Computed values

alpha-Al2O3 [R-3c], at 300 K within the relaxation time approximation / r²SCAN + Boltzmann transport (3- and 4-phonon and isotope scattering) / phonon frequency (below which 10% of the heat is carried) 1.6 THz / phonon frequency (below which 50% of the heat is carried) 5.2 THz / phonon frequency (below which 90% of the heat is carried) 13 THz
cubic diamond (C), Al(i) center, q = +2, 1 unpaired spin, defect density 1e20 cm⁻³, RTA at 300 K without phonon-carrier scattering / PBEsol (partly with r²SCAN force constants) + T-matrix and Boltzmann transport (remark: the same calculation in r2SCAN missed its lab check on dopants that give free carriers; leaves out scattering by the defect's spin or reorientation; from a small supercell, whose images affect the defect strongly) / phonon frequency (below which 50% of the heat is carried) 4.4 THz / phonon mean free path (below which 50% of the heat is carried) 2600 nm
4H-SiC, P(C) center, 4H polytype, quasicubic carbon site, +1 charge state, defect density 1 × 10²⁰ cm⁻³, relaxation time approximation at 300 K without phonon-electron scattering / r²SCAN + T-matrix and Boltzmann transport (remark: this method missed its lab check on dopants that give free carriers; the defect's scattering is probably a little low) / phonon frequency (below which 50% of the heat is carried) 3.9 THz / phonon mean free path (below which 50% of the heat is carried) 1000 nm
cubic MgO [Fm-3m], B(O) center, defect charge +3, off-center B resembling an interstitial next to a vacancy, scattering by free carriers excluded, 1e20 defects per cm³, at 300 K within the RTA / r²SCAN + T-matrix and Boltzmann transport (remark: this method missed its lab check on dopants that give free carriers; the defect's scattering is probably a little low) / phonon frequency (below which 50% of the heat is carried) 5.4 THz / phonon mean free path (below which 50% of the heat is carried) 29 nm
zinc-blende GaP, Mo(Ga) center, defect density 1e20 cm-3, +1 charge state, 2 unpaired spins, 300 K, BTE-RTA, electron-phonon scattering not included / HSE06 (partly with r²SCAN force constants) + T-matrix and Boltzmann transport (remark: the same calculation in r2SCAN missed its lab check on dopants that give free carriers; the defect's scattering is probably a little low; leaves out scattering by the defect's spin or reorientation; from a small supercell, whose images affect the defect strongly) / phonon frequency (below which 50% of the heat is carried) 1.8 THz / phonon mean free path (below which 50% of the heat is carried) 670 nm
rhombohedral ZnInGaO4 [R3m], vanadium atom occupying a zinc lattice site, modeled as ordered, q = +3 defects at 1E20/cm³, 300 K, single-mode relaxation-time approximation, no phonon scattering by electrons or holes / PBEsol (partly with r²SCAN force constants) + T-matrix and Boltzmann transport (remark: the same calculation in r2SCAN missed its lab check on dopants that give free carriers; the defect's scattering is probably a little low; the real, disordered material conducts heat much less well) / phonon frequency (below which 50% of the heat is carried) 1.3 THz / phonon mean free path (below which 50% of the heat is carried) 300 nm
2H-AlN, Zn(Al) center, charge state -1, free-carrier scattering neglected, defect concentration 1 × 10²⁰ cm⁻³, T = 300 K, RTA / HSE06 (partly with r²SCAN force constants) + T-matrix and Boltzmann transport (remark: the same calculation in r2SCAN missed its lab check on dopants that give free carriers; the defect's scattering is probably a little low) / phonon frequency (below which 50% of the heat is carried) 3.3 THz / phonon mean free path (below which 50% of the heat is carried) 410 nm
β-Ga2O3, N(O) center, threefold-coordinated O site with two tetrahedral Ga neighbors, +1 charge state, N displaced off-site, free-carrier scattering neglected, defect concentration 1×10²⁰ cm⁻³, T = 300 K, RTA / HSE06 (partly with r²SCAN force constants) + T-matrix and Boltzmann transport (remark: the same calculation in r2SCAN missed its lab check on dopants that give free carriers; the defect's scattering is probably a little low) / phonon frequency (below which 50% of the heat is carried) 2.1 THz / phonon mean free path (below which 50% of the heat is carried) 78 nm
wurtzite GaN [P63mc], Sr on Ga's site, charge -1, no free-carrier scattering, 1e20 defects/cm³, 300 K, relaxation-time approximation / r²SCAN + T-matrix and Boltzmann transport (remark: this method missed its lab check on dopants that give free carriers; the defect's scattering is probably a little low) / phonon frequency (below which 50% of the heat is carried) 2.6 THz / phonon mean free path (below which 50% of the heat is carried) 150 nm
diamond cubic Si [Fd-3m], at 300 K within the relaxation time approximation / HSE06 (partly with r²SCAN force constants) + Boltzmann transport (3- and 4-phonon and isotope scattering) / phonon frequency (below which 10% of the heat is carried) 0.93 THz / phonon frequency (below which 50% of the heat is carried) 2.8 THz / phonon frequency (below which 90% of the heat is carried) 6.6 THz
cubic BAs [F-43m], Se on As's site, charge +1, no free-carrier scattering, 1e20 defects/cm³, 300 K, relaxation-time approximation / PBEsol (partly with r²SCAN force constants) + T-matrix and Boltzmann transport (remark: the same calculation in r2SCAN missed its lab check on dopants that give free carriers) / phonon frequency (below which 50% of the heat is carried) 5.1 THz / phonon mean free path (below which 50% of the heat is carried) 570 nm
ZB GaAs, Er(Ga) center, BTE-RTA at 300 K, neutral defect density of 1e20 cm^-3 / r²SCAN + T-matrix and Boltzmann transport (remark: this method missed its lab check) / phonon frequency (below which 50% of the heat is carried) 2.2 THz / phonon mean free path (below which 50% of the heat is carried) 84 nm
zinc-blende GeSi, C(Si) center, ordered crystal model, 1E20/cm3 uncharged defects, 300 K, relaxation-time approx. / r²SCAN + T-matrix and Boltzmann transport (remark: this method missed its lab check; the real, disordered material conducts heat much less well) / phonon frequency (below which 50% of the heat is carried) 1.8 THz / phonon mean free path (below which 50% of the heat is carried) 1000 nm
wurtzite BeO [P6_3mc], In(Be) center, charge state +1, free-carrier scattering neglected, defect concentration 1 × 10²⁰ cm⁻³, T = 300 K, RTA / r²SCAN + T-matrix and Boltzmann transport (remark: this method missed its lab check on dopants that give free carriers; the defect's scattering is probably a little low) / phonon frequency (below which 50% of the heat is carried) 11 THz / phonon mean free path (below which 50% of the heat is carried) 38 nm